CaZn2Al2 [I4/mmm] / r2SCAN meta-GGA / magnetic moment 0.0 μB per atom
LiGaGeSe4 [I-4] / r2SCAN+rVV10 / magnetic moment 0.0 μB per atom
orthorhombic Tl₄BaS₇ [Pmn2₁] / r2SCAN+rVV10 / magnetic moment 0.0 μB per atom
orthorhombic distrontium germanide / r2SCAN meta-GGA / magnetic moment 0.0 μB per atom
orthorhombic ZnPbP₈ [Cmcm] / r2SCAN meta-GGA / magnetic moment 0.0 μB per atom
antifluorite lithium telluride / r2SCAN meta-GGA / magnetic moment 0.0 μB per atom
trigonal Mo₂CH [P3̄m1] / r2SCAN meta-GGA / magnetic moment 0.0 μB per atom
triclinic Tl₁₀Hf₅O₂F₃₀ [P1̄] / r2SCAN+rVV10 / magnetic moment 0.0 μB per atom
rhombohedral LiSr₂Ac₃Al₂Ta₂O₁₅ [R3̄c] / r2SCAN meta-GGA / magnetic moment 0.0 μB per atom
cubic nitrosonium hexafluoroarsenate ((NO)(AsF₆)) [Pa3̄] / r2SCAN+rVV10 / magnetic moment 0.0 μB per atom
tetragonal Hg₂AsF₆ [I4/mmm] / r2SCAN+rVV10 / magnetic moment 0.0 μB per atom
orthorhombic Mg₂FeGaAl₂O₈ [C222₁] / r2SCAN+U / magnetic moment 0.0 μB per atom